{"compound": "rocksalt argentous fluoride", "space_group": "Fm-3m", "method": "PBE+D3", "mean Fermi velocity [10⁵ m/s]": 1.999}
{"compound": "Hg4SSeTe2", "space_group": "Pm", "system": "at 1.5 GPa", "method": "PET-OMAD-S (machine-learned potential)", "volume [Å³ per atom]": 29.4}
{"compound": "rhombohedral Bi", "space_group": "R-3m", "system": "-1.5% uniaxial strain along [1-100]", "method": "AM05", "calculated band gap [eV]": 0.00, "measured": "unstrained Bi (R-3m): smallest direct gap 0.01 eV (0 K, L-point gap of a semimetal, indirect band overlap)"}
{"compound": "fluorite-type cobalt disilicide", "system": "+1.5% uniaxial strain along [110]", "method": "LDA", "density of states within about 0.2 eV of the Fermi level [states/eV per atom]": 0.333, "mean Fermi velocity [10⁵ m/s]": 7.568, "energy relative to the unstrained cell [meV/atom]": 1.708, "uniaxial stress, positive in tension [GPa]": 3.182}